First-principles data

Task: estimate the HISS result for Zr on Si's site near the interface of orthorhombic Hf0.5Zr0.5O2(100) on amorphous SiO2 (1.5 Å into the amorphous SiO2 from interface 1, at a site bonded to 4 O) (remark: one site in one model; the same calculation in HSE06 missed its lab check).
Answer: E(0/-1) − Ev, orthorhombic Hf0.5Zr0.5O2 6.01 eV